Calculations on ordered Sn0.125Si0.375Ge0.5 (space group #156) (-1% (11-20) biaxial strain) with PBE yield a density of states within about 0.2 eV of the Fermi level of 0.027 states/eV per atom.